Calculated properties

We ran LAK on r2SCAN geometries on an In atom (bonded to 5 O and 1 H; to 6 O without the defect; 1.98 Å from the defect) at an O vacancy holding two H (charge 0; as two H on metals; the missing O was bonded to 2 In and 1 Ga; nearest metals Ga at 1.9 Å, In at 2.0 Å, In at 2.5 Å, Zn at 3.1 Å and Ga at 3.4 Å) in amorphous InGaZnO4 cooled from the melt at 3 K/ps (remark: such values missed their lab check, which had only other elements; a learned potential made the glass) and found that its quadrupole coupling C_Q of ¹¹⁵In is -147 MHz.